Crystal; Symmetry; Theory; Remark; Conduction-band effective mass [mₑ]
Ba₄N₂HCl; R3̄m; r²SCAN+D3(BJ)-ATM; -; 0.73
Cs₂CdCl₃I; I4mm; DFT (r2SCAN); -; 0.50
Pb₂Cd₂SeSTe₂; Pm; DFT (r2SCAN); doubtful; 0.19
HfZrTiS6; Cm; rev-vdW-DF2; doubtful; 0.72
Ga5Sc3N8; P3m1; DFT (PBEsol); -; 0.24
Zn₂SnSiSbAs₃; P1; DFT (r2SCAN); doubtful; 0.06
Sr₃S₂Te; P3̄m1; DFT (PBEsol); -; 0.38
Mg₄ZnSe₅; R3m; DFT (PBEsol); -; 0.16
Mg2PbI6; C2/m; rVV10; -; 0.48
CdPb5Se6; C2/m; DFT (r2SCAN); doubtful; 0.20
Mg₃HgS₂SeTe; Cm; DFT (PBEsol); -; 0.15
Cd₃HgZn₂Te₆; Cm; rev-vdW-DF2; -; 0.03